monoclinic zirconium(IV) oxide (P21/c), Al atom occupying a Zr lattice site, charge +1, spin 1, about C1 symmetry, nucleus: Al with 6 O at 1.85 to 2.10 Å, part of the defect, 2.1 Å from the atom with the most spin
functional: r2SCAN on HSE06 geometries
remark: a lower, rearranged state exists; the isotropic part lacks core polarization
²⁷Al Fermi contact coupling A_iso: -7.54 MHz
axial part b of the aluminum-27 hyperfine interaction (A∥ = A_iso + 2b): 0.34 MHz